First-principles data

With r2SCAN+rVV10, we obtain for orthorhombic C4H4AgF4N2NbO (#64) a quadrupole coupling size (N) of 3.76 MHz and a highest NQR line (N) of 3.28 MHz. With DFT (r2SCAN), we obtain for Y2Ru3Zn (R-3m) a mean Bader basin volume (Y) of 14.9 Å³, a mean Bader basin volume (Ru) of 20.6 Å³ and a mean Bader basin volume (Zn) of 15.0 Å³. With DFT (r2SCAN), we obtain for monoclinic Cu2CeSr2S5 (#12) a distance to the next valence band of 0.00 eV. Calculations on orthorhombic Rh4ZrHf2Si4 (#71) with DFT (r2SCAN) yield a mean Bader charge (Hf) of 1.71 e, a mean Bader charge (Zr) of 1.67 e, a mean Bader charge (Rh) of -1.12 e and a mean Bader charge (Si) of -0.15 e. With DFT (r2SCAN), we obtain for tetragonal Fe2Mn4GeSi (#115) a nearest neighbours (Mn–Fe) of 2.55 Å, a nearest neighbours (Mn–Ge) of 2.55 Å and a nearest neighbours (Mn–Si) of 2.55 Å. With DFT (r2SCAN), we obtain for ZnAl2Br8 (C2/m) a r2SCAN gap without the coupling of 3.89 eV. Calculations on rhombohedral GaIn2Pd4Ca (#166) with DFT (r2SCAN) yield a mean Bader charge (Ca) of 1.39 e, a mean Bader charge (Pd) of -0.70 e, a mean Bader charge (In) of 0.43 e and a mean Bader charge (Ga) of 0.56 e. Calculations on Cs3AcBi2O6 (P-3m1) with r2SCAN+rVV10 shifted to the HSE06 gap yield a refractive index at long wavelengths of 1.93, an electronic permittivity of 3.74, a refractive index at 589 nm of 1.99, a birefringence at long wavelengths of 0.044, a birefringence at 589 nm of 0.055 and a Abbe number of 21. With DFT (r2SCAN), we obtain for tetragonal InRhPt2 (#123) a states at the Fermi level per eV per atom of its element (Pt 5d) of 0.69, a states at the Fermi level per eV per atom of its element (Rh 4d) of 1.28, a states at the Fermi level per eV per atom of its element (In 5s) of 0.18 and a states at the Fermi level per eV per atom of its element (In 5p) of 0.12. With DFT (r2SCAN), we obtain for Ba2MgAg4In3 (P-4m2) a mean Bader charge (Ba) of 1.27 e, a mean Bader charge (Mg) of 1.30 e, a mean Bader charge (Ag) of -0.89 e and a mean Bader charge (In) of -0.10 e. With DFT (r2SCAN), we obtain for tetragonal RuNiSrAs2 (#119) a nearest neighbours (Ni–As) of 2.39 Å, a nearest neighbours (Ru–As) of 2.39 Å and a nearest neighbours (Sr–As) of 3.29 Å. Calculations on orthorhombic CuSbOSe (#39) with DFT (r2SCAN) yield an electrons per atom (filled shells, O 2p) of 5.0, a band centre from the valence band top (filled shells, O 2p) of -5.05 eV, an electrons per atom (filled shells, Se 4p) of 4.8 and a band centre from the valence band top (filled shells, Se 4p) of -3.65 eV. With r2SCAN+rVV10, we obtain for monoclinic MnK2Sb2Se6 (#12) a volume of 28.6 Å³/atom. With DFT (r2SCAN), we obtain for trigonal AlGaPt4Sc2 (#164) a bulk modulus of 164 GPa. Calculations on orthorhombic Rb3TeBr (#62) with r2SCAN+rVV10 yield an electrons per atom (filled shells, Br 4p) of 5.8 and a band centre from the valence band top (filled shells, Br 4p) of -2.94 eV. With DFT (r2SCAN), we obtain for orthorhombic AgMg5Y6 (#65) a plasma frequency of 2.85 eV, a rms Fermi velocity of 2.90 ×10⁵ m/s, a resistivity times mean free path of 19.2 ×10⁻¹⁶ Ω m², a lowest plasma frequency of 2.69 eV, a highest plasma frequency of 2.97 eV and a resistivity times mean free path along best axis of 17.5 ×10⁻¹⁶ Ω m².